First-principles data

Within Stillinger-Weber (force field), Zn2HgCdS4 in P3m1 (ε_biax = -1% in the (0001) plane) is found to have an energy relative to the unstrained structure of 2.029 meV atom⁻¹ and a half-trace of the in-plane stress tensor (compression negative) of -1.469 GPa.
tetragonal perovskite TiPbO3 (+2% (110) biaxial strain, out-of-plane dimension fixed) was studied in DFT (PBE), where its energy relative to the unstrained structure equals 5.404 meV atom⁻¹ and its half-trace of the in-plane stress tensor (compression negative) equals 3.141 GPa.
Within rigid-ion Morse (force field), wurtzite ZnO (ε_biax = -1.5% in the (0001) plane) is found to have an energy relative to the unstrained structure of 3.273 meV atom⁻¹ and a half-trace of the in-plane stress tensor (compression negative) of -3.079 GPa.
PbSnO3 in Amm2 (-3% uniaxial strain along [001]) was studied in DFT (PBE), where its energy relative to the unstrained structure equals 6.668 meV atom⁻¹ and its stress along the uniaxial loading direction (positive for tension) equals -4.971 GPa.
Co3Cu4Pt in P3m1 (+0.8% biaxial strain in the (0001) plane) was studied in EAM (force field), where its energy relative to the unstrained structure equals 1.311 meV atom⁻¹ and its half-trace of the in-plane stress tensor (compression negative) equals 2.181 GPa.
Cd4S3Te in Amm2 (+1% biaxial strain in the (010) plane) was studied in Stillinger-Weber (force field), where its energy relative to the unstrained structure equals 1.902 meV atom⁻¹ and its half-trace of the in-plane stress tensor (compression negative) equals 1.122 GPa.
B2 GaCo ([111] axis strained uniaxially by +0.8%) was studied in PET-MAD-S 1.6 (machine-learned potential), where its energy relative to the unstrained structure equals 0.582 meV atom⁻¹ and its stress along the uniaxial loading direction (positive for tension) equals 2.015 GPa.
altaite (PbTe) (ε_biax = +2% in the (001) plane) was studied in WC, where its energy relative to the unstrained structure equals 10.15 meV atom⁻¹ and its half-trace of the in-plane stress tensor (compression negative) equals 2.310 GPa.
Within SevenNet-l3i5 (machine-learned potential), ordered Ga0.125Al0.875N in P3m1 (-2.25% (0001) biaxial strain, out-of-plane dimension fixed) is found to have an energy relative to the unstrained structure of 17.71 meV atom⁻¹ and a half-trace of the in-plane stress tensor (compression negative) of -12.31 GPa.
Within CHGNet 0.3.0 (machine-learned potential), a freestanding sheet of ordered Sn0.5Ge0.5Se (uniaxial strain of +3.2% in the sheet plane, transverse to the shortest primitive vector, no Poisson relaxation) is found to have an energy relative to the unstrained structure of 1.657 meV atom⁻¹ and a 2D uniaxial stress σ (positive in tension) of 0.358 N/m.
L12 TaIr3 in Pm-3m (+2.25% biaxial strain in the (001) plane) was studied in CHGNet 0.3.0 (machine-learned potential), where its energy relative to the unstrained structure equals 6.549 meV atom⁻¹ and its half-trace of the in-plane stress tensor (compression negative) equals 2.889 GPa.
Within DFT (r2SCAN), NbNaO3 in R3m (+2.4% (0001) biaxial strain, out-of-plane dimension fixed) is found to have an energy relative to the unstrained structure of 14.27 meV atom⁻¹ and a half-trace of the in-plane stress tensor (compression negative) of 7.476 GPa.